Simulation summary

Compound, Space group, Case, Theory, "μ_e (AMSET, 300 K) [cm2/V·s]", AMSET electron mobility along the second-best axis at 300 K [cm2/V·s], Polar optical phonon (POP) fraction of intrinsic electron scattering at 300 K [%], Electron POP scattering rate at 300 K (undoped crystal) [per ps], Electron drift mobility μ computed using AMSET at a carrier density of 10¹⁹ cm⁻³ and 300 K [cm2/V·s], "σ (AMSET, n_e = 10¹⁹ cm⁻³, T = 300 K) [S/cm]"
Mg7Sn2Sb2, R-3m, "temperature: 300, bands: hse06, carriers: electrons, doping: 19", "AMSET without the carriers' screening of phonons (r2SCAN's bands fitted to HSE06's, with spin-orbit coupling)", 181, 202, 91, 38.1, 142, 234